Simulation summary

crystal  symmetry  system  functional  remark  ΔE_sub [eV]
AgBC4N4 (silver tetracyanoborate)  P-43m, #215  Zn-on-N substitution (Zn_{N}), on 1 of 16 sublattice sites  r2SCAN  doubtful  4.86
KP2BiSe6  P21, #4  Ge-on-Bi substitution (Ge_{Bi}), on 1 of 4 sublattice sites  PBEsol  doubtful: it relaxed to a cell whose proportions differ from the given one's by over 8%  1.28
Zr5CoPb3  P63/mcm, #193  Cu-on-Co substitution (Cu_{Co}), on 1 of 4 sublattice sites  HSE06  -  -0.35
Rh2NiAl  P4/mmm, #123  Fe-on-Al substitution (Fe_{Al}), on 1 of 8 sublattice sites  r2SCAN  doubtful: it includes the strain energy of another functional's geometry  1.98
famatinite (Cu3SbS4)  -  Ta-on-Sb substitution (Ta_{Sb}), on 1 of 4 sublattice sites  PBEsol  -  -2.16
FeSi-type RuSi  P213  Li substituting for Ru, 1 in 16  r²SCAN+rVV10  -  0.63
defect pyrochlore KNbO$_3$  -  Rb replacing K, substitution level 1/8  SCAN  doubtful: it includes the strain energy of another functional's geometry  0.12
Cd2Zn2SSe3  Amm2  Hg substituting for Cd, 1 in 8  LDA  doubtful: it includes the strain energy of another functional's geometry  0.70
Ti2Ag  I4/mmm, #139  Re-on-Ti substitution (Re_{Ti}), on 1 of 18 sublattice sites  r2SCAN  -  0.74
In6AlPSb6  P1  Cd substituting for In (site 3 of 3), 1 in 12  r2SCAN  -  0.68
CdI2-type silicon disulfide  -  C-on-S substitution (C_{S}), on 1 of 48 sublattice sites  HSE06+D3(BJ)  -  4.83
CrTi2Ge2  P4/mbm, #127  W-on-Ti substitution (W_{Ti}), on 1 of 12 sublattice sites  rev-vdW-DF2  doubtful: it includes the strain energy of another functional's geometry  1.96